First-principles data

Compound	Space group	Case	Method	Elastic dipole P at charge 0, with P_ij = P δ_ij (positive for expansion of the host) [eV]
zinc-blende GaAs	F-43m	Nb on Ga's site, in its lowest form at each charge	DD-r2SCAN	4.1